Simulation summary

Compound & System & Functional & Mo-Cl distance (reacting bond in the first reactant) [Å] & Mo-Cl Mayer bond order (reacting bond in the first reactant) & Hirshfeld charge on the Mo in the first reactant [e] & Si-N distance (reacting bond in the second reactant) [Å] & Si-N Mayer bond order (reacting bond in the second reactant) & Hirshfeld charge on the Si in the second reactant [e] \\
\hline
gas-phase reaction MoCl5 + Si(NH2)4 → Mo(NH2)Cl4 + SiCl(NH2)3 & second reactant: a molecular model of an amino group; surface modeled: silicon nitride & ωB97X-D3(BJ) & 2.28 & 1.13 & 0.65 & 1.72 & 1.18 & 0.46 \\